Task: estimate the HSE06 result for Se on N's site in beta-Si3N4 (P63/m) (charge -2, spin 1/2, on the N site with 3 Si at a mean 1.74 Å, about C1 symmetry, nucleus: N with 3 Si at 1.71 to 1.79 Å, 1.79 Å from the atom with the most spin) (remark: this charge is never the stable one).
Answer: smallest-magnitude principal value of the ¹⁴N hyperfine tensor 38.7 MHz, nitrogen-14 hyperfine interaction tensor eigenvalue with the middle absolute value 39.3 MHz, largest-magnitude principal component of the nitrogen-14 hyperfine interaction 47.9 MHz and core spin-polarisation contribution to the ¹⁴N Fermi contact term -1.92 MHz

Task: estimate the r²SCAN result for a Zn atom (bonded to 4 O at 1.94 to 2.13 Å) (the lower in coupling of 2 such) in amorphous gallium zinc oxide with an atomic Ga:Zn ratio of 1:5 (quenched structure 3, no defects) (remark: such values missed their lab check; a learned potential made the glass).
Answer: ⁶⁷Zn NMR quadrupolar coupling parameter C_Q 28.3 MHz and electric field gradient asymmetry parameter 0.45

Task: estimate the rev-vdW-DF2 result for Pt(111) with adsorbed cyclo-CH$_{2}$CH$_{2}$CH$_{2}$CH$_{2}$CH$_{2}$CH$_{2}$CH$_{2}$CH$_{2}$ (remark: this method missed its lab check on binding energies).
Answer: harmonic Gibbs free energy of adsorption at 10 Pa and 200 °C 0.35 eV, harmonic Gibbs free energy of adsorption at 10 Pa and 300 °C 0.60 eV and harmonic Gibbs free energy of adsorption at 10 Pa and 400 °C 0.85 eV

Task: estimate the r2SCAN on r2SCAN+rVV10 geometries result for the reaction Ge-Se + NH3 → Ge-NH2 + H-Se of one molecule with one Ge-Se bond in GeSe$_{2}$ in non-crystalline form (attack at the Ge of one GeSe4 unit, 2.35 Å bond taken as typical, leaving Se shared by 2 Ge with a bridging angle of 107°) (remark: not checked against measurements; a learned potential made the glass).
Answer: energy of the pre-reaction complex relative to the gas-phase molecule and the bare glass 0.09 eV

Task: estimate the rev-vdW-DF2//r2SCAN+rVV10 result for the reaction H2O(g) → O(surface) + H2(g) on initially clean Nb(110) after adsorption of 19.6 O atoms per nm² (0.92 nm² slab cell) (remark: r2SCAN+rVV10 missed its lab check; a rebuilt layer, which a real surface needn't reach).
Answer: mean energy change of the reaction on going from zero to this coverage -2.17 eV

Q: What does rev-vdW-DF2 give for an adlayer of SiCl on Rh(100) (1.16 nm² cell) (remark: a forced packing, past saturation)?
A: The Φ(θ = 12.0 nm⁻²) is 4.98 eV, the mean atoms-in-molecules (Bader) net charge per adsorbate at 12.0 per square nanometre is 0.82 e, the Φ(θ = 13.8 nm⁻²) is 4.58 eV and the mean atoms-in-molecules (Bader) net charge per adsorbate at 13.8 per square nanometre is 0.82 e.

Q: What does r²SCAN give for Au at a substitutional site complexed with a Cr interstitial defect (Au$_\text{Si}$–Cr$_\text{i}$) in diamond cubic silicon (Fd-3m, #227) (total magnetization (μB): 3 for q = 0, 4 for q = -1) (remark: one charge would lose its carrier to a band; the carrier changes its orbital on the way; such barriers missed their lab check, and real ones can be far lower)?
A: The classical barrier for electron capture at charge state 0 (configuration-coordinate diagram) is 0.06 eV, the Marcus activation energy for electron capture by the defect in charge state 0 is 0.06 eV and the Marcus barrier height for hole trapping at the defect with charge -1 is 2.31 eV.

Q: What does GGA-PBEsol give for wurtzite ZnO with 16.7% Co on the cation sublattice (stress-free, single Zn$_{40}$Co$_{8}$O$_{48}$ special quasirandom structure, lowest-barrier path found without constraints for polarization reversal in 48 formula units) (remark: not checked against measurements; a structure has almost no gap, so the k-mesh may be too coarse)?
A: The ferroelectric switching barrier is 59.2 meV per formula unit.

Q: What does RPBE//rev-vdW-DF2 give for the reaction CH3O* → CH3* + O* on Al/Cu-terminated η2-CuAl(001) (axes b < c < a)?
A: The E$_{a}$ from the adsorbed reactant is 1.52 eV.

Q: What does r²SCAN give for Fe replacing Sn (Fe$_\text{Sn}$) in cassiterite (stannic oxide) (energetically preferred configuration in each charge state) (remark: not checked against measurements)?
A: The relaxation volume in charge state 0 is -5.6 Å3.

Q: What does ωB97X-D3(BJ) give for the gas-phase proton-transfer reaction WO$_{2}$Cl$_{2}$ + HBr → WO$_{2}$BrCl + HCl?
A: The reaction entropy change ΔS at 298 K and a pressure of 1 bar is 4.6 J/(mol K) and the zero-point vibrational energy contribution to the heat of reaction is 0.7 kJ mol⁻¹.

Task: estimate the HSE06 result for Mn replacing Hf (Mn$_\text{Hf}$) in ordered Hf$_{0.5}$Zr$_{0.5}$O$_{2}$ (P2$_{1}$, #4) (atomically ordered alloy) (remark: less sure for a partly filled d or f shell; the host's gap may be too narrow; this method missed its lab check).
Answer: transition level ε(0/1+) measured from the VBM 0.88 eV, transition level ε(0/1+) measured down from the CBM 4.85 eV, transition level ε(1−/0) measured from the VBM 1.79 eV, transition level ε(1−/0) measured down from the CBM 3.94 eV, transition level ε(2−/1−) measured from the VBM 2.72 eV and transition level ε(2−/1−) measured down from the CBM 3.01 eV

Task: estimate the r²SCAN result for an In atom (with a share of the trapped electrons; neighbours O at 2.10, 2.12, 2.15 and 2.16 Å; nearest metal In at 2.80 Å; 2.28 Å from the defect) at an O vacancy (charge 0; the missing O was bonded to 3 In; nearest metals In at 1.7 Å, In at 2.3 Å, In at 2.5 Å, In at 3.0 Å and In at 3.2 Å) in amorphous indium zinc oxide with an atomic In:Zn ratio of 2:1 (remark: not checked against measurements; a learned potential made the glass; the structure isn't a minimum in HSE06; with the core hole its sign may differ).
Answer: initial-state In 1s core-level shift (CLS) from the mean In binding energy in the defect-free film 0.29 eV and initial-state chemical shift of the In 1s XPS binding energy from the same atom's defect-free value 0.38 eV

Q: What does r²SCAN give for Co diffusing interstitially in α-quartz germania (path: the lowest for long-range travel along one line, charge +2) (remark: a rival form or path lies close; the supercell may bias an open shell's anisotropy; not checked against measurements)?
A: The activation energy for migration under hydrostatic strain, volume change -1.5% is 0.210 eV, the activation energy for migration under hydrostatic strain, volume change +1.5% is 0.227 eV, the E$_{m}$ at -2% biaxial (001) in-plane strain is 0.235 eV, the E$_{m}$ at +2% biaxial (001) in-plane strain is 0.199 eV, the E$_{m}$ under [100] uniaxial stress at -1% strain (most favourable orientation) is 0.190 eV and the E$_{m}$ under [100] uniaxial stress at +1% strain (most favourable orientation) is 0.209 eV.

Q: What does ωB97M-V/SMD//B3LYP-D4 give for Si–Si scission by aqueous NH$_{4}$⁺/HF$_{2}$⁻ in SiH(OH)$_{2}$-SiH$_{3}$ (Si cluster model) (extra explicit H2O: 3, etchant: 1 mol/L, preassociated, mechanism: associative) (remark: this method missed its lab check; in ωB97M-V/SMD it lies below a neighboring minimum, so is no barrier from that side)?
A: The Gibbs energy ΔG of transition state 3 (involving 3 hydrogen transfers) at 25 °C referenced to the reactants at infinite separation is 37.6 kJ mol⁻¹.

Q: What does DD-PBE0 on HSE06 geometries give for C replacing O complexed with Cl replacing O (C$_\text{O}$–Cl$_\text{O}$) in α-aluminum oxide (charge 0, spin 1/2, about C1 symmetry, nucleus: Al with 5 O at 1.78 to 2.03 Å and 1 Cl at 2.28 Å, 4.86 Å from the atom with the most spin) (remark: the sign means little, as η is near 1)?
A: The ²⁷Al quadrupolar coupling constant is 5.08 MHz.

Q: What does r2SCAN+rVV10 give for a perovskite-type SrZrO$_{3}$/BaZrO$_{3}$ superlattice with (110) interfaces (1/1 cation-plane stacking, zero stress, P42/nmc symmetry) (remark: not checked against measurements)?
A: The average length of the bonds to strontium is 2.757 angstrom, the min. Sr bond length is 2.590 angstrom, the effective coordination number of Sr is 8.5, the max. Sr displacement from ideal site is 0.00 angstrom, the average length of the bonds to barium is 2.882 angstrom and the min. Ba bond length is 2.706 angstrom.

Task: estimate the LAK on r2SCAN geometries result for an O atom (of a hydroxyl; neighbours Ga at 1.86 Å (which has 4 O), In at 2.11 Å (6 O); H at 1.023 Å; 1.02 Å from the defect) at interstitial H (charge +1; as a hydroxyl; nearest metals Ga at 2.3 Å, In at 2.6 Å, In at 2.7 Å, In at 2.9 Å and In at 2.9 Å) in In-Ga-Zn oxide (amorphous, 2:3:1 metal atomic ratio) (remark: such values missed their lab check; a learned potential made the glass).
Answer: ¹⁷O quadrupole coupling C_Q (eQV_zz/h) 5.83 MHz and electric field gradient asymmetry parameter 0.32

Task: estimate the r²SCAN result for Ar solute at the Σ5(310)[001] STGB in bcc Mo (Mo substitutional site, 1.5 Å off the boundary plane, 1 solute/0.78 nm²) (remark: this method missed its lab check).
Answer: segregation energy from substitutional solution in bulk molybdenum (negative when the solute is bound) -1.39 eV

Task: estimate the r2SCAN+rVV10 result for the band of the bend of OH bonded to two Hf (the higher in wavenumber of 2 such; 3 modes per cell) at the reacting site before the step N-H* + HfCl4 → N-HfCl3* + HCl on aminated monoclinic HfO2(001), with 3.8 bridging NH2 and 3.8 bridging OH per nm² (1.1 nm² cell) (remark: not checked against measurements).
Answer: integrated IR absorption intensity per cell, polarised along the surface normal 1.3 km/mol

Q: What does r²SCAN give for an O atom (bonded to 3 Ga; 3.63 Å from the defect) at interstitial H (charge -1; as a hydroxyl; nearest metals Ga at 2.3 Å, Ga at 2.5 Å, Ga at 2.6 Å, Ga at 2.7 Å and Ga at 2.7 Å) in amorphous indium gallium oxide with an atomic In:Ga ratio of 1:5 (remark: not checked against measurements; a learned potential made the glass; metals trap two of the electrons, and in HSE06 such forms are almost never as stable as charge +1; includes a lasting rearrangement of the glass; without the cell's charged background, about 0.2 eV higher per unit of positive charge; with the core hole its sign may differ)?
A: The initial-state O 1s core-level shift (CLS) from the mean O binding energy in the defect-free film is 0.58 eV and the initial-state chemical shift of the O 1s XPS binding energy from the same atom's defect-free value is -0.01 eV.

Q: What does harmonic transition-state theory on RPBE//rev-vdW-DF2 give for the dissociation of adsorbed HI into adsorbed H and I on Ru(0001) with 2.0 preadsorbed CH$_{2}$CHCHCH$_{2}$ per nm² (slab cell with a surface area of 1.02 nm²)?
A: The log10(k$_{1}$/s⁻¹), forward step, T = 200 °C is 9.9, the log10(k$_{1}$/s⁻¹), forward step, T = 300 °C is 10.4, the log10(k$_{1}$/s⁻¹), forward step, T = 400 °C is 10.8 and the log10 of the reverse rate coefficient in s⁻¹ per surface site at 300 °C, for unit coverages of the reacting species is -9.4.

Q: What does r2SCAN+rVV10 give for the removal of one surface atom as LaF3(g) on F-bearing fluorinated hexagonal La$_{2}$O$_{3}$(0001), restructured, after 3.3 HF/nm² have adsorbed (1.20 nm² slab cell) (remark: not checked against measurements; a rebuilt layer, which a real surface needn't reach; an upper bound)?
A: The ΔE$_{rem}$ (minimum over sites found, any ligands supplied by the surface) is 5.62 eV.

Q: What does PBEsol ΔSCF on r2SCAN+rVV10 geometries give for a Cl atom (in ClMoO2; bonded to Mo) of reacted MoO2Cl2 (split into ClMoO2 (on W) and Cl (on W)) on W(110)-(2×1)-O (θ = 1/2, 3-fold hollow sites) (θ = 0.88 nm⁻²) (remark: not checked against measurements; other products may be lower)?
A: The BE(Cl 2p3/2) + Φ(adsorbate-free surface) − BE(Cl 2p3/2, Cl bonded to Mo in MoO$_{2}$Cl$_{2}$ gas) is -2.96 eV.

Task: estimate the ωB97M-V/SMD//B3LYP-D4 result for the second intermediate on the aqueous F⁻ pathway for breaking the Si-O bond of the SiF$_{3}$-OSi(OH)$_{3}$ cluster representing SiO$_{2}$ (1 further explicit water, etchant at 1 mol/L, associative path; at this point: adduct).
Answer: Wiberg bond order between the central Si and the leaving O 0.56, IAO charge on the central Si atom 1.99 e and IAO partial charge of the leaving oxygen atom -1.05 e

Q: What does optB88-vdW//rev-vdW-DF2 give for the reaction Si3H8* → SiH3SiH2* + SiH3* on Si-terminated tetragonal MoSi2(112) precovered with 9.7 CO per nm² (1.24 nm² cell) (remark: the same calculation in rev-vdW-DF2 missed its lab check on clean surfaces' barriers; the layer has a lower arrangement that the search missed; the surface itself rearranges; counts from the reactant's rearranged layer; may include a further rebuilding of the surface; only an estimate, as no saddle converged)?
A: The saddle-point energy with respect to the gaseous reactant is 2.15 eV.

Q: What does HSE06 ΔSCF on r2SCAN+rVV10 geometries give for a surface In atom (bonded to 5 O, and to Cl of the adsorbate; 0.8 Å below the adsorbate-free surface's top heavy atom) beside reacted HfCl4 (split into Cl3Hf (on In and O) and Cl (on In)) on In$_{2}$O$_{3}$(111) (bixbyite, clean surface) (θ = 0.56 nm⁻²) (remark: its lab check passed, but had no case like this; other products may be lower)?
A: The In 3d5/2 core-level shift with respect to the substrate line is -0.10 eV.

Task: estimate the HSE06 result for the Cl dopant at the O site of amorphous In-Zn-O with cation ratio In:Zn = 1:3 (at an O site with original bond lengths of 1.98, 2.03 and 2.04 Å (Zn–O) and 2.06 Å (In–O)) (remark: a learned potential made the glass; not checked against measurements; one site in one model).
Answer: Fermi level, counted upwards from the conduction band minimum, at which the ion takes two electrons and parts into a neutral O vacancy and a distant ion (charge +1) 0.53 eV

Q: What does harmonic transition-state theory on r2SCAN+rVV10//rev-vdW-DF2 give for the reaction Ir(MeCp)* + O* → Ir(cyclo[C(CH2)CHCHCHCH])* + OH* on Ir(211) (remark: the same calculation in rev-vdW-DF2 missed its lab check on barriers; an adsorbate's ring lies on the surface, and has nearly left its metal)?
A: The log10 of the reverse rate coefficient in s⁻¹ per surface site at 300 °C, for unit coverages of the reacting species is -3.3.

Task: estimate the r²SCAN result for P diffusing interstitially in cubic trinickel aluminide (Pm-3m, #221) (phosphorus kicking out lattice Ni, top saddle of the three-dimensional diffusion network, P next to 5 Ni and 2 Al, host Ni pushed off their sites) (remark: run without spin, though r2SCAN would give the crystal moments; rough, from a coarse k-mesh).
Answer: defect relaxation volume 19.4 Å3

Q: What does r2SCAN-D4/SMD//B3LYP-D4 give for Si cluster model SiH(SiH$_{3}$)$_{2}$-H undergoing Si-H oxidation by aqueous HO$_{2}$⁻ (stepwise oxidation mechanism, 2 additional explicit waters, etchant concentration 1 mol/L) (remark: this method missed its lab check)?
A: The free energy of the pre-reaction complex with respect to the isolated reactants at 25 °C is 28.6 kJ mol⁻¹, the Gibbs energy of activation Δ‡G for TS1 measured from the isolated reactants (formation of the Si-O bond, 25 °C) is 31.8 kJ mol⁻¹, the ΔG of the adduct intermediate with respect to the separate reactants at 25 °C is 23.2 kJ mol⁻¹, the Gibbs free energy of TS2 (H–O formation, Si–H and O–O cleavage, H transfer) relative to the separated reactants at 25 °C is 39.3 kJ mol⁻¹ and the relative Gibbs energy of the post-reaction complex (25 °C, separated reactants as zero) is -409.2 kJ mol⁻¹.

Task: estimate the transition-state theory on PBEsol result for an isolated Au adatom on strained Ti(0001) (in-plane ε$_{xx}$ = ε$_{yy}$ = −1.5%) (remark: not checked against measurements; the program warned about an electronic state).
Answer: site-to-site jump frequency per path along the easiest direction at 25 °C 3.3e+10 s⁻¹ and site-to-site jump frequency per path along the easiest direction at 100 °C 7.1e+10 s⁻¹